First-principles data

According to BEEF-vdW on rev-vdW-DF2 geometries, an ordered monolayer of the phosphonic acid C11H23O3P (R-PO(OH)2 → RPO3H* + H*, R = undec-10-enyl, H* on a surface anion) on clean (001) surface of monoclinic HfO₂ (3.79 molecules per nm², 1 per cell) (remark: this kind of calculation missed its lab check; such changes were mostly too negative; the surface may rebuild to a lower form; includes a rearrangement of the surface) has a ΔΦ (vacuum level shift, no band bending) of -1.22 eV.